Computed values

Within LAK on r²SCAN geometries, an O atom (bonded to 2 Ga and 1 Zn; 1.58 Å from the defect) at an O vacancy holding two H (charge +2; as one H on metal and a hydroxyl; the missing O was bonded to 1 In and 2 Ga; nearest metals Ga at 1.6 Å, Ga at 2.0 Å, In at 2.6 Å, Ga at 3.2 Å and Ga at 3.3 Å) in amorphous In-Ga-Zn-O (In:Ga:Zn = 1:4:1) (remark: such values missed their lab check; a learned potential made the glass) is found to have a ¹⁷O QCC (C_Q) of 3.66 MHz.

Within ωB97M-V//ωB97X-D3(BJ), the gas-phase dissociative electron attachment e⁻ + GaMe3(CO) → GaMe3⁻ + CO (remark: not checked against measurements) is found to have a 0 K thermochemical limit for the reaction of 0.35 eV.

Within hybrid DFT (HSE06), In-site Hf with added H close to the a-HfO₂/a-In₂O₃ interface (distance from interface 1 into the amorphous In₂O₃: 3.0 Å) (remark: one site in one model; includes a wider rearrangement of the stack; not checked against measurements) is found to have a binding energy with respect to atomic H (positive = exothermic binding), q = +3 → +3 of 3.62 eV, a binding energy with respect to atomic H (positive = exothermic binding) at EF = EV of amorphous In₂O₃ of 5.91 eV and a binding energy Eb referenced to an isolated H atom, positive for a bound state, for the Fermi level at the middle of the amorphous In₂O₃ band gap of 4.89 eV.

wurtzite AlN alloyed with Mg and Zr at 8.33% and 8.33% of the cation sites, respectively ((0001) film, equibiaxial strain -1%, one SQS realization, cell contents Al₄₀Mg₄Zr₄N₄₈) was studied in DFT (LDA) (remark: not checked against measurements), where its static dielectric constant perpendicular to c at fixed strain equals 8.84 and its static dielectric constant parallel to c at constant strain, ε∥^S equals 11.33.